Simulation summary

Formula & Space group & Theory & ΔE_f [eV/atom] \\
\hline
LaInH6 & R-3m & vdW-DF3-opt1 & -0.05 \\